First-principles data

H-covered Si(110) with one adatom bound to each topmost Si, etch step (*Si)(*SiH)2SiF + H2O(g) → (*Si)(*SiH)SiF(OH) + *SiH2 (H2O breaking the Si-Si chain bond), 1.25 nm² slab model by RPBE//r2SCAN+rVV10 (remark: not checked against measurements) => reactant adsorption energy (negative if bound) 0.00 eV, relative energy of the product (separated reactants = 0) 0.69 eV
gas-phase dissociative electron attachment e⁻ + Hf(NMe2)2(OH) → Hf(NMe2)2⁻ + OH by B2GP-PLYP-D3(BJ)//ωB97X-D3(BJ) (remark: not checked against measurements) => thermodynamic energy threshold E_thr at 0 K 5.50 eV
clean TiN(100), reaction BuCHCH2 → C6H11* + H* (by C-H scission, with the H going to the surface's N; BuCHCH2 = 1-hexene), slab cell with a surface area of 1.16 nm² by r2SCAN+rVV10 => H–N bond length of the newly formed bond in the product 1.02 angstrom
the gas-phase reaction Al(tBu)Cl2 → AlCl2 + tBu by a collision-limit estimate on ωB97M-V//PBE0-D3(BJ) (remark: not checked against measurements) => common logarithm of an upper bound on the high-pressure-limit rate constant in s⁻¹ at 200 °C -14.3, common logarithm of an upper bound on the high-pressure-limit rate constant in s⁻¹ at 300 °C -8.5, common logarithm of an upper bound on the high-pressure-limit rate constant in s⁻¹ at 400 °C -4.4